HCOOH(ads) → COOH(ads) + H(ads) on Mo(110) at an O precoverage of 6.2 nm⁻² (supercell area of 1.12 nm²) was studied in harmonic transition-state theory on rev-vdW-DF2 (remark: this method missed its lab check on clean surfaces' barriers; the layer rearranges into a higher form than its reference, and a lower one may exist; the barrier may be too high, as the path starts above the reactants' lowest state), where its log10 of the forward rate coefficient in s⁻¹ at 200 °C equals 10.6, its log10 of the forward rate coefficient in s⁻¹ at 300 °C equals 11.1 and its log10 of the forward rate coefficient in s⁻¹ at 400 °C equals 11.5.